{"formula": "bromellite (beryllia)", "case": "P dopant on a Be site", "xc": "DD-RSH-CAM", "shortest P–O separation, defect charge +3 [Å]": 1.53, "Δr(P) from the lattice site, q = +3 [Å]": 0.01, "shortest P–O separation, defect charge +1 [Å]": 1.63, "Δr(P) from the lattice site, q = +1 [Å]": 0.12, "shortest P–O separation, defect charge 0 [Å]": 1.67, "Δr(P) from the lattice site, q = 0 [Å]": 0.40}
{"formula": "CH₃C(O)CHC(CH₂)O ligand transfer from adsorbed Cu(CH₃C(O)CHC(CH₂)O)(P(CH₃)₃) to the Cu(111) surface leaving adsorbed Cu(P(CH₃)₃)", "xc": "optB88-vdW//rev-vdW-DF2", "remark": "the same calculation in rev-vdW-DF2 missed its lab check; the top lies below the separated reactants or products", "transition-state energy relative to the adsorbed reactant [eV]": 0.40}
{"formula": "polar orthorhombic (Pca21) Hf₀.₅Zr₀.₅O₂ with La on 6.25% of the cation sites and compensating vacancies on 1.56% of the O sites", "case": "film constrained in plane to the (111) net of the polar phase, biaxially strained by -3%, own lowest-energy orientation, alloy modeled by one Hf₁₅Zr₁₅La₂O₆₃ SQS", "xc": "r²SCAN+rVV10", "average effective coordination number of O": 3.3, "average bond length of O [Å]": 2.120}
{"formula": "amorphous phase of In-Ga-Zn-O with 1:1:4 cation stoichiometry", "case": "Zn atom (bonded to 4 O; 3.59 Å from the defect) at an O vacancy (charge +2; the missing O was bonded to 1 Ga and 3 Zn; nearest metals Zn at 1.8 Å, Zn at 2.3 Å, Zn at 2.3 Å, Ga at 2.3 Å and Ga at 3.2 Å)", "xc": "r²SCAN", "remark": "not checked against measurements; a learned potential made the glass; includes a lasting rearrangement of the glass; without the cell's charged background, about 0.2 eV higher per unit of positive charge; with the core hole its sign may differ", "ΔEB(Zn 1s, initial state) with respect to the pristine-film Zn average [eV]": -0.29, "initial-state contribution to the Zn 1s binding energy shift, referenced to the same atom with no defect present [eV]": -0.14}
{"formula": "aqueous equilibrium [MoO2(C6H4O2)(OH)(H2O)]⁻ ⇌ [MoO3(C6H4O2)]²⁻ + H2O + H⁺", "case": "ligand, in any protonation state: catecholate", "xc": "ωB97M-V/SMD//B3LYP-D4 with 12 explicit outer waters", "remark": "this method missed its lab check; the method's mean absolute error on like measurements is 1.6 log units", "acidity constant pK_a at 25 °C": 5.8, "standard Gibbs free energy change for the reaction at 25 °C [kJ/mol]": 33.0}
{"formula": "SiC (silicon carbide)", "sg": "P6₃mc, #186", "case": "He interstitial at a 3SSF(5,3) on (0001), 4H polytype, Zhdanov notation read towards the Si face, charge state 0", "xc": "r²SCAN (VASP)", "remark": "not checked against measurements", "energy of segregation to the preferred site within or next to the fault (negative when segregation is favored) [eV]": -0.004}
{"formula": "amorphous InGaZnO₄ generated with a cooling rate of 270 K/ps", "case": "O atom (bonded to 1 In and 2 Ga; 3.01 Å from the defect) at an O vacancy holding one H (charge +1; as H on metal; the missing O was bonded to 2 In and 2 Zn; nearest metals Zn at 1.7 Å, Zn at 2.0 Å, In at 2.1 Å, In at 3.0 Å and In at 3.5 Å)", "xc": "r²SCAN", "remark": "such values missed their lab check; a learned potential made the glass", "¹⁷O quadrupole coupling C_Q (eQV_zz/h) [MHz]": 4.36, "η (EFG)": 0.09}
{"formula": "diamond cubic silicon", "sg": "Fd3̄m, #227", "case": "substitutional Fe dopant, charge 0, spin 2, about Cs symmetry, nucleus: Si with 3 Si at 2.34 to 2.35 Å and 1 Fe at 2.39 Å, 2.39 Å from the atom with the most spin", "xc": "r²SCAN on HSE06 geometries", "remark": "the isotropic part lacks core polarization", "isotropic hyperfine interaction with the ²⁹Si nucleus [MHz]": -9.01, "²⁹Si anisotropic hyperfine parameter b (with A∥ = a + 2b) [MHz]": -4.19}
{"formula": "α-cristobalite SiO₂(101) surface with a single-silanol density of 4.9 nm⁻²", "case": "reaction O-HfCl3* + HCOOH → O-HfCl2(O2CH)* + HCl (co-reactant's ligand exchange; following O-H* + HfCl4 → O-HfCl3* + HCl; the grafted Hf is bonded to one O and one OH of the surface), surface cell area 1.63 nm²", "xc": "rev-vdW-DF2//r²SCAN+rVV10", "remark": "not checked against measurements", "E_ads of the unreacted molecule (negative = bound) [eV]": -0.95, "overall reaction energy, from separated reactants to separated products [eV]": 0.05, "energy change from the separated reactants to the separated products, at the energetically preferred site found [eV]": -0.11, "reaction energy excluding product desorption (separated reactants to adsorbed products) [eV]": -0.15, "desorption energy of the gas-phase product [eV]": 0.20}
{"formula": "fluorinated monoclinic HfO2(-111), with 18.3 F per nm²", "case": "band of the Hf-F stretch of F bonded to two Hf (mixed with the antisymmetric Hf-F stretch of F bonded to three Hf; skeletal bend at Hf bonded to five F and three O; 6 modes per cell), 1.3 nm² supercell", "xc": "r²SCAN+rVV10", "remark": "less sure, as it couples to atoms that were held", "weight of the assigned motion in the band [%]": 49}
{"formula": "arsenic-doped silicon (Fd-3m) with a substitutional dopant concentration of 7.7×10²⁰ cm⁻³ (1.56 at.%)", "case": "periodic dopants in the neutral charge state, lattice vectors of the r2SCAN-relaxed undoped host, spin-orbit effects omitted", "xc": "r²SCAN", "remark": "not checked against measurements", "Fermi velocity relative to that of the undoped band, corrected for supercell zone folding": 0.98, "unfolded spectral weight at the Fermi wave vector kF [%]": 82, "As-projected weight of the band at EF [%]": 5.7, "projection of the pristine host band onto the atom the dopant replaces, at the Fermi surface [%]": 1.6}
{"formula": "near-interface N dangling bond back-bonded to three Ga for SiO₂ on polar Al₀.₂₅Ga₀.₇₅N faces", "case": "1.0 Å into the Al0.25Ga0.75N from interface 2, the N face, (000-1), of Al0.25Ga0.75N against SiO2, total charge 0, reaction: N• + H2 → N-H + H", "xc": "r²SCAN+rVV10 + transition-state theory with a kT/h prefactor", "remark": "one path at one site in one model; not checked against measurements", "log₁₀ of the forward reaction rate (s⁻¹) including zero-point energy at 125 °C": 9.4, "log₁₀ of the forward reaction rate (s⁻¹) including zero-point energy at 400 °C": 11.1, "zero-point-corrected log10 of the reverse reaction rate in s⁻¹ at 125 °C": 2.7, "zero-point-corrected log10 of the reverse reaction rate in s⁻¹ at 400 °C": 7.1}